First-principles data

Crystal	System	Method	Remark	Isotropic ²⁹Si hyperfine coupling a [MHz]	Axial ²⁹Si hyperfine coupling b (A∥ = a + 2b) [MHz]
4H-carborundum	chromium substituting for silicon, 4H polytype, charge -2, spin 2, on the quasi-cubic site of Si, about C3v symmetry, nucleus: Si with 4 C at 1.83 to 1.91 Å, 3.07 Å from the atom with the most spin, mean of 3 alike	DD-PBE0 on HSE06 geometries	the isotropic part lacks core polarization	-6.13	-0.67